Computed values

- RuWO4 [P2/c]: r²SCAN+rVV10 magnetic moment per atom 0.00 μ_B/atom
- Fe₃MnSm₂Ba₂O₁₁ [P1, #1]: r2SCAN meta-GGA (remark: 4f moments left out; the magnetic order is undecided) magnetic moment per atom 0.21 μ_B/atom
- copper zinc oxide Cu₂ZnO₂ [P3̄m1, #164]: r2SCAN meta-GGA (remark: the magnetic order is undecided) magnetic moment per atom 0.07 μ_B/atom
- gallium germanide Ga₃Ge₂ [Cmce, #64]: r2SCAN meta-GGA magnetic moment per atom 0.00 μ_B/atom
- scandium indium selenide ScInSe₃ [R3̄m, #166]: r²SCAN+rVV10 magnetic moment per atom 0.00 μ_B/atom
- barium calcium ruthenium antimonide Ba₈Ca₄Ru₄Sb₁₃ [P1̄, #2]: r2SCAN meta-GGA magnetic moment per atom 0.00 μ_B/atom
- Ni₁₀Ge₃O₁₆ [R3̄m, #166]: r²SCAN+U (remark: the magnetic order is undecided) magnetic moment per atom 0.28 μ_B/atom
- Ca₄P₂Se [Pnma, #62]: r2SCAN meta-GGA magnetic moment per atom 0.00 μ_B/atom
- chromium nickel silicide CrNiSi₂ [Pnnm, #58]: r2SCAN meta-GGA magnetic moment per atom 0.00 μ_B/atom
- NiAuO₅N [Cmme, #67]: r²SCAN+rVV10 magnetic moment per atom 0.00 μ_B/atom
- Ru₂P₂S [Cmc2₁, #36]: r²SCAN+rVV10 magnetic moment per atom 0.00 μ_B/atom
- molybdenum nickel phosphide MoNiP [P6̄2m, #189]: r2SCAN meta-GGA magnetic moment per atom 0.00 μ_B/atom